monoclinic Pb2CoTeO6 (C2/m)
functional: PBEsol+DMFT
maximum long-time d-shell magnetic moment in the paramagnetic phase: 2.859 μ_B
max. d-shell μ_inst: 2.887 μ_B

GdCoSi3 (100) surface (I4mm), 4.0 Å thick layer
functional: PBEsol+DMFT
maximum long-time d-shell magnetic moment in the paramagnetic phase: 0.316 μ_B
max. d-shell μ_inst: 1.403 μ_B
quasiparticle mass enhancement factor m*/mb: 1.313

TiAl8 (I4/mmm)
functional: PBEsol+DMFT
maximum long-time d-shell magnetic moment in the paramagnetic phase: 0.257 μ_B
max. d-shell μ_inst: 1.693 μ_B
quasiparticle mass enhancement factor m*/mb: 1.095

Ba4MnTaO8 (Cmmm)
functional: PBEsol+DMFT
maximum long-time d-shell magnetic moment in the paramagnetic phase: 3.926 μ_B
max. d-shell μ_inst: 4.008 μ_B